First-principles data

- TiNbO4 (I-4m2), +1.2% biaxial strain in the (001) plane: PBE a-axis length 3.974 Å, length of lattice vector c 9.606 Å, mass density 4.482 g cm⁻³, mean nearest-neighbour (NN) spacing 2.018 Å, min. O–1NN distance 2.014 Å, distance from oxygen to the furthest atom in its first coordination sphere 2.027 Å
- TiSn3S4Se4 (Cm), +1.5% uniaxial strain along [100]: r2SCAN a-axis length 12.83 Å, lattice parameter b 7.531 Å, length of lattice vector c 7.395 Å, mass density 4.709 g cm⁻³, mean nearest-neighbour (NN) spacing 2.554 Å, min. Ti–1NN distance 2.400 Å
- ZrSn4S10 (P-3m1): PBE+D3(BJ) a-axis length 3.660 Å, length of lattice vector c 28.90 Å, mass density 4.390 g cm⁻³, mean nearest-neighbour (NN) spacing 2.577 Å
- CoAgCu (P3m1): PBEsol a-axis length 2.638 Å, length of lattice vector c 12.90 Å, mass density 9.840 g cm⁻³, mean nearest-neighbour (NN) spacing 2.530 Å, min. Cu–1NN distance 2.476 Å, distance from copper to the furthest atom in its first coordination sphere 2.716 Å